- 3C-SiC (No. 216), Cl incorporated on the C sublattice, q = +2, S = 1/2, no scattering by free electrons or holes: r2SCAN + T-matrix and Boltzmann transport (remark: this method missed its lab check on dopants that give free carriers; the defect's scattering is probably a little low; leaves out scattering by the defect's spin or reorientation; may not be converged in the phonon mesh) threshold defect concentration (10% decrease in lattice thermal conductivity κ$_{lat}$, 300 K) 3.8e+18 cm^-3, threshold defect concentration (50% decrease in lattice thermal conductivity κ$_{lat}$, 300 K) 8.6e+19 cm^-3
- wurtzite GaN (P63mc), interstitial Na, charge +1, no free-carrier scattering, averaged over directions: HSE06 (partly with r2SCAN force constants) + T-matrix and Boltzmann transport (remark: the same calculation in r2SCAN missed its lab check on dopants that give free carriers; the defect's scattering is probably a little low) threshold defect concentration (10% decrease in lattice thermal conductivity κ$_{lat}$, 300 K) 9.4e+18 cm^-3, threshold defect concentration (50% decrease in lattice thermal conductivity κ$_{lat}$, 300 K) 2.2e+20 cm^-3
- alpha-Ga$_{2}$O$_{3}$ (No. 167), interstitial Al, q = +3, w/o free-carrier scattering, directional avg.: HSE06 (partly with r2SCAN force constants) + T-matrix and Boltzmann transport (remark: the same calculation in r2SCAN missed its lab check on dopants that give free carriers; the defect's scattering is probably a little low) threshold defect concentration (10% decrease in lattice thermal conductivity κ$_{lat}$, 300 K) 2.6e+19 cm^-3, threshold defect concentration (50% decrease in lattice thermal conductivity κ$_{lat}$, 300 K) 4.7e+20 cm^-3
- α-Al$_{2}$O$_{3}$ (No. 167), Se incorporated on the O sublattice, charge state +4, off-site Se (interstitial–vacancy-like), free-carrier scattering neglected, directionally averaged: HSE06 (partly with r2SCAN force constants) + T-matrix and Boltzmann transport (remark: the same calculation in r2SCAN missed its lab check on dopants that give free carriers; the defect's scattering is probably a little low) threshold defect concentration (10% decrease in lattice thermal conductivity κ$_{lat}$, 300 K) 1.1e+19 cm^-3, threshold defect concentration (50% decrease in lattice thermal conductivity κ$_{lat}$, 300 K) 1.7e+20 cm^-3
- monoclinic HfO$_{2}$ (No. 14), Mg incorporated on the Hf sublattice, defect charge +1, spin moment 1 μ$_{B}$, scattering by free carriers excluded, direction-averaged: HSE06 (partly with r2SCAN force constants) + T-matrix and Boltzmann transport (remark: the same calculation in r2SCAN missed its lab check on dopants that give free carriers; the defect's scattering is probably a little low; leaves out scattering by the defect's spin or reorientation; the host's anharmonic force constants fit less well than usual) threshold defect concentration (10% decrease in lattice thermal conductivity κ$_{lat}$, 300 K) 2.1e+19 cm^-3, threshold defect concentration (50% decrease in lattice thermal conductivity κ$_{lat}$, 300 K) 3.2e+20 cm^-3
- zinc-blende BP (F-43m), interstitial Ti, charge +1, 3 unpaired electrons, no free-carrier scattering: r2SCAN + T-matrix and Boltzmann transport (remark: this method missed its lab check on dopants that give free carriers; leaves out scattering by the defect's spin or reorientation) threshold defect concentration (10% decrease in lattice thermal conductivity κ$_{lat}$, 300 K) 3.8e+18 cm^-3, threshold defect concentration (50% decrease in lattice thermal conductivity κ$_{lat}$, 300 K) 5.2e+19 cm^-3
- ZnInGaO4 (R3m), Mn on In's site, ordered model, charge +1, 3 unpaired electrons, no free-carrier scattering, averaged over directions: r2SCAN + T-matrix and Boltzmann transport (remark: this method missed its lab check on dopants that give free carriers; the defect's scattering is probably a little low; leaves out scattering by the defect's spin or reorientation; the change in the bonds probably reaches beyond the atoms calculated; the real, disordered material conducts heat much less well) threshold defect concentration (10% decrease in lattice thermal conductivity κ$_{lat}$, 300 K) 9.7e+19 cm^-3
- monoclinic ZrO$_{2}$, interstitial Ni, q = +2, w/o free-carrier scattering, directional avg.: HSE06 (partly with r2SCAN force constants) + T-matrix and Boltzmann transport (remark: the same calculation in r2SCAN missed its lab check on dopants that give free carriers; the defect's scattering is probably a little low; the host's anharmonic force constants fit less well than usual) threshold defect concentration (10% decrease in lattice thermal conductivity κ$_{lat}$, 300 K) 8.3e+19 cm^-3
- bixbyite In$_{2}$O$_{3}$, Bi incorporated on the In sublattice, In site with C2 symmetry, charge state +2, free-carrier scattering neglected: PBEsol (partly with r2SCAN force constants) + T-matrix and Boltzmann transport (remark: the same calculation in r2SCAN missed its lab check on dopants that give free carriers; the defect's scattering is probably a little low) threshold defect concentration (10% decrease in lattice thermal conductivity κ$_{lat}$, 300 K) 1.2e+20 cm^-3
- wurtzite InN (No. 186), Hf incorporated on the In sublattice, q = +1, w/o free-carrier scattering, directional avg.: HSE06 (partly with r2SCAN force constants) + T-matrix and Boltzmann transport (remark: the same calculation in r2SCAN missed its lab check on dopants that give free carriers; the defect's scattering is probably a little low) threshold defect concentration (10% decrease in lattice thermal conductivity κ$_{lat}$, 300 K) 3.6e+19 cm^-3, threshold defect concentration (50% decrease in lattice thermal conductivity κ$_{lat}$, 300 K) 4.6e+20 cm^-3
- rock-salt MgO, interstitial Cu, q = +2, S = 1/2, no scattering by free electrons or holes: PBEsol (partly with r2SCAN force constants) + T-matrix and Boltzmann transport (remark: the same calculation in r2SCAN missed its lab check on dopants that give free carriers; the defect's scattering is probably a little low; leaves out scattering by the defect's spin or reorientation; may not be converged in the phonon mesh; rough, as an atom is too loosely held to be harmonic; sensitive to a small gap between the defect's levels) threshold defect concentration (10% decrease in lattice thermal conductivity κ$_{lat}$, 300 K) 9.8e+18 cm^-3, threshold defect concentration (50% decrease in lattice thermal conductivity κ$_{lat}$, 300 K) 1.3e+20 cm^-3
- wurtzite ZnO (P63mc), Pb on Zn's site, neutral, averaged over directions: HSE06 (partly with r2SCAN force constants) + T-matrix and Boltzmann transport (remark: the same calculation in r2SCAN missed its lab check) threshold defect concentration (10% decrease in lattice thermal conductivity κ$_{lat}$, 300 K) 3.6e+18 cm^-3, threshold defect concentration (50% decrease in lattice thermal conductivity κ$_{lat}$, 300 K) 9.8e+19 cm^-3